At the r2SCAN+rVV10 level, ε-Ag$_3$Sn in Pmmn shows a magnetic moment of 0.00 μB/atom.
According to r2SCAN+rVV10, the (111) AuSbTe surface in C2/m has a surface energy σ of 0.45 J/m2.